crystal, system, functional, remark, result
"aqueous GeH2(SiH3)-SiH3 + HF2⁻ reaction (Ge–Si cleavage, SiGe cluster model)", "3 more waters included explicitly, 1 mol dm⁻³ etchant, proceeds directly with no adduct", ωB97M-V/C-PCM//B3LYP-D4, this method missed its lab check; the change with temperature is unreliable; ωB97M-V's barriers for Ge and SiGe are far above those from measured etch rates, log10 of the Eyring rate constant per bond (s⁻¹) at 80 °C and 1 M etchant -13.2
dissociation of adsorbed Al(Me-amd)(CH3) into adsorbed Al(CH3) and adsorbed Me-amd on the Al/Ir-terminated (110) surface of IrAl, "Me-amd: N,N'-dimethylacetamidinate", r2SCAN+rVV10//rev-vdW-DF2, the same calculation in rev-vdW-DF2 missed its lab check; the saddle has no imaginary mode on a rigid slab, transition-state energy relative to the adsorbed reactant 0.10 eV